When inverse perovskite Sr₃GeO (Pnma, No. 62) (ε_biax = -0.75% in the (001) plane) is calculated with r2SCAN meta-GGA, the conduction-band effective mass is 0.18 mₑ.
When CuK₄RbAs₂ (R-3m, No. 166) is calculated with HLE16, the conduction-band effective mass is 0.28 mₑ.
We ran AM05 on BiCu₂SbS₂Cl₄ (Amm2, No. 38) and found that its conduction-band effective mass is 0.43 mₑ.
We ran GGA-PBEsol on Al₃In₂AsP₄ (R3m, No. 160) (+1.6% equibiaxial strain in (0001), other strain components zero) and found that its conduction-band effective mass is 0.36 mₑ.
We ran r2SCAN meta-GGA on SnGe₂SiO₈ (Cmmm, No. 65) (under uniaxial strain of +1.6% in the [010] direction, other dimensions fixed) and found that its conduction-band effective mass is 0.27 mₑ.
We ran GGA-PBEsol on Sr₃AsClBr₂ (P4/mmm, No. 123) (ε_biax = +0.5% in the (001) plane) and found that its conduction-band effective mass is 0.38 mₑ.
When CsSb (P2₁/c, No. 14) is calculated with GGA-PBEsol, the conduction-band effective mass is 0.40 mₑ.
We ran SCC-DFTB+LJ (tight binding) on C₂₄H₁₆S₂ (P2₁/c, No. 14) (under an applied pressure of 0.5 GPa) (remark: doubtful) and found that its conduction-band effective mass is 5.68 mₑ.
When BTe (Fmm2, No. 42) (+3.38% [010]/[100] shear strain) is calculated with rev-vdW-DF2 (remark: doubtful), the conduction-band effective mass is 0.30 mₑ.
We ran MVS on SnHf₅N₈ (F-43m, No. 216) and found that its conduction-band effective mass is 0.43 mₑ.
We ran OFR2 on zinc-blende SiGe (under uniaxial strain of +2% in the [001] direction, other dimensions fixed) and found that its conduction-band effective mass is 0.28 mₑ.
When Al6Se5S (P3m1) (+3% biaxial strain in the (0001) plane) is calculated with PBEsol+D3, the conduction-band effective mass is 0.49 mₑ.
When SnMg₃Se₂Te₂ (R3m, No. 160) (ε_biax = +1.2% in the (11-20) plane) is calculated with r2SCAN meta-GGA, the conduction-band effective mass is 0.25 mₑ.
We ran r2SCAN meta-GGA on TeSe3O (P1) (+4.5% uniaxial strain along [010], other dimensions held) (remark: doubtful: the cells may differ in a second way, such as a distortion that only some of them made, so their differences needn't come from the stated change) and found that its conduction-band effective mass is 0.91 mₑ.
When ScKTe₂ (P6₃/mmc, No. 194) is calculated with r2SCAN meta-GGA, the conduction-band effective mass is 0.67 mₑ.
We ran GGA-PBEsol on MnCdSe₂ (Cm, No. 8) (ε_biax = +1.6% in the (001) plane) and found that its conduction-band effective mass is 0.14 mₑ.
When AgCuSbO₃ (Pc, No. 7) is calculated with GGA-PBEsol, the conduction-band effective mass is 1.73 mₑ.
We ran HISS on Ge₃STe₂ (Cm, No. 8) and found that its conduction-band effective mass is 0.21 mₑ.
We ran DFT-LDA on C16H22O8 (P-1) (remark: doubtful) and found that its conduction-band effective mass is 8.94 mₑ.
We ran r2SCAN+D3(BJ) on W₃S₂Se₄ (P3m1, No. 156) (under uniaxial strain of +1.5% in the [11-20] direction, other dimensions fixed) and found that its conduction-band effective mass is 0.40 mₑ.
We ran rVV10 on C₃H₉ISn (P2₁/m, No. 11) and found that its conduction-band effective mass is 0.75 mₑ.
When fcc Ar (Fm-3m) (-0.8% biaxial strain in the (111) plane) is calculated with rVV10, the conduction-band effective mass is 0.53 mₑ. Experimentally, unstrained Ar (solid, Fm-3m) has an electron mass of 0.45 m_e (from Wannier series of CH3I impurity, impurity exciton spectra).
When CaK₂Br₄ (I4/mmm, No. 139) (in the unit cell of Rb₂CaBr₄) is calculated with r2SCAN meta-GGA, the conduction-band effective mass is 0.41 mₑ.
We ran r2SCAN+rVV10 on SiS2 (P6322) and found that its conduction-band effective mass is 0.47 mₑ.